When the perovskite modification of KNbO3 ((001) film at +3% biaxial strain, space group Amm2, pseudocubic axes a ≤ b, single domain at 0 K and fixed strain) is calculated with DFT-PBEsol (remark: the same calculation in r2SCAN+rVV10 missed its lab check; the cell is polar, so this may be a frozen ferroelectric's response), the mean static relative permittivity is 31.1, the static k value in the film thickness direction is 59.3, the total (electronic + ionic) dielectric constant along a is 17.0, the static relative permittivity along the b axis is 17.0 and the c-axis static dielectric constant is 59.3.
We ran LAK on r2SCAN geometries on a Zn atom (neighbours O at 1.90, 1.95, 2.02 and 2.41 Å; nearest metal Zn at 2.74 Å; 3.15 Å from the defect) at an O vacancy holding one H (charge 0; as H on metal; the missing O was bonded to 4 Zn; nearest metals Zn at 1.5 Å, Zn at 2.3 Å, Zn at 2.9 Å, Zn at 3.1 Å and Zn at 3.2 Å) in amorphous In-Ga-Zn oxide (In:Ga:Zn = 1:1:4) (remark: a learned potential made the glass; it may ionize in a larger cell; this form is never the stable one in HSE06) and found that its s-like net spin within the atom's PAW radius is 0.006 electrons, its α minus β p-electron population in the atom's PAW sphere is 0.005 electrons and its d-projected spin population within the atomic PAW sphere is 0.014 electrons.